First-principles data

| Crystal | Space group | Case | Theory | Result | experiment |
|---|---|---|---|---|---|
| Ag4CuIn | P3m1 | (11-20) facet, 5.9 Å slab | HSE12 | work function 4.18 eV | - |
| Hf2ZnC | P6_3/mmc | - | PBEsol | bulk modulus 132 GPa | - |
| arsenic(V) sulfide | C2/c | Sn_As defect, on 1 of 8 sublattice sites | r²SCAN+D3(BJ) | net spin moment of the cell 1 μB; largest spin moment on one atom 0.226 μB | - |
| strontium stannate | Imma | Ir_Sr defect, on 1 of 8 sublattice sites | HSE06 | calculated widest gap near the Fermi level 1.623 eV; calculated gap between filled and empty levels 1.623 eV; net spin moment of the cell 3 μB | undoped SrSnO3 (Pnma): band gap 3.93 eV |
| CaPS3 | R-3 | 2D sheet, layer number N = 1 | HISS | calculated band gap 4.49 eV | - |
| CaRuPtSi2 | I-4m2 | neutral Ca_Pt defect, 25-site supercell | optB88-vdW | density of states within about 0.4 eV of the Fermi level 0.469 states/eV per atom | - |
| ordered Hf0.2Zr0.8Zn | P4/mmm | (110) facet, 4.6 Å slab | r²SCAN | density of states within about 0.2 eV of the Fermi level 0.755 states/eV per atom | - |
| VMo3 | Immm | (010) facet, 8.7 Å slab | r²SCAN+SOC | surface energy 3.02 J/m2 | - |
| Ba4N4ClF | C2 | - | HSE06 | calculated band gap 0.00 eV | - |
| calcium pyrotantalate | C2/m | (110) facet, 16.3 Å slab | HSE12+SOC | ionization energy 7.93 eV | - |
| Fe2Ni7 | P-31m | - | PBEsol+DMFT | largest lasting moment of a d shell in the paramagnet 2.238 μB; largest instantaneous moment of a d shell 2.581 μB | - |
| La2YScO6 | Pm | neutral V_La defect (site 2 of 2), 30-site supercell | LDA | net spin moment of the cell 1 μB; largest spin moment on one atom 0.573 μB | - |